First-principles data

compound	symmetry	case	theory	remark	result
(110) intermetallic La₁₂Ni₆Zn surface	#204	without spin polarization	r²SCAN	perhaps lowered by a distortion	E_surf 0.83 J m⁻²
Ca₃Zr₂O₇ (calcium zirconium oxide)	#63	(001)-oriented surface	r²SCAN	-	E_vac − E_VBM 6.39 eV